First-principles data

r2SCAN+rVV10 predicts that BaSrSiSe4 (P21/m) has a ΔE_hull of 29 meV atom⁻¹, a cohesive energy of 4.48 eV per atom and a mass density of 4.69 g cm⁻³. r2SCAN predicts that Ta4Pt5Zn (P4/mmm) has an electron occupation of the 5d subshell per tantalum atom of 4.0, a centroid of the occupied Ta 5d PDOS (E_F = 0) of -2.88 eV, an electron occupation of the 5d subshell per platinum atom of 8.9, a centroid of the occupied Pt 5d PDOS (E_F = 0) of -4.36 eV, an electron occupation of the 3d subshell per zinc atom of 10 and a centroid of the occupied Zn 3d PDOS (E_F = 0) of -7.70 eV.